- BiAsO3 (P21/c, No. 14): a calculation of effective masses (r2SCAN on HSE06's structure, without spin-orbit coupling) electron density-of-states effective mass 1.25 mₑ, valence-band DOS effective mass 2.51 mₑ, average hole effective mass 2.13 mₑ, minimum interband spacing to the next-higher band over near-edge electron states 0.00 eV, electron effective mass in the lightest direction 0.64 mₑ, electron effective mass in the heaviest direction 1.13 mₑ
- Ca3Al2Ge3O12 (Ia-3d, No. 230): DFT (r2SCAN) electron density-of-states effective mass 0.39 mₑ, valence-band DOS effective mass 10.58 mₑ, minimum interband spacing to the next-higher band over near-edge electron states 1.79 eV, electron effective mass in the lightest direction 0.39 mₑ, electron effective mass in the heaviest direction 0.39 mₑ, energy separation between the CBM and the opposite-spin conduction band edge 0.00 eV